Computed values

formula, symmetry, case, theory, remark, result
Co5Al, P-62m, -2% biaxial strain in the (0001) plane, PBEsol+SOC, -, calculated E_gap 0.00 eV
trigonal Nb2GeSTe, "P3m1, #156", -, LDA, -, cell volume per atom 20.7 Å^3/atom
monoclinic Sn4Se3SC4N4F4, "Pm, #6", (001) in-plane biaxial strain of -1.5%, evGW0@r²SCAN, -, calculated lowest direct band-gap energy E_dir 4.614 eV
HfZrB, P2/m, +0.8% biaxial strain in the (001) plane, r²SCAN, -, density of electronic states g(E) within roughly 0.4 eV on either side of the Fermi level 0.561 states/eV per atom; E(ε) − E(0) 2.081 meV per atom; ⟨σ∥⟩ (tension positive) 2.506 GPa
orthorhombic carbon diselenide (CSe2), "Pnma, #62", -, MGGAC, -, calculated E_gap 2.97 eV
orthorhombic tristrontium diarsenide (Sr3As2), "Immm, #71", -, HSE06, -, CBM effective mass 0.19 m₀
PbFBr, -, two-dimensional structure, LDA, -, electron affinity 4.31 eV
Cr4MgGa, P4/nmm, -, PET-OMat-S (machine-learned potential), not the ground state, cell volume per atom 13.5 Å^3/atom